First-principles data

crystal, space group, theory, remark, top optical phonon [cm⁻¹]
GaAlSb2, P-4m2, DFT-PBEsol, without LO-TO splitting, 325
YVCoAu, Amm2, SevenNet-0 (machine-learned potential), without LO-TO splitting, 242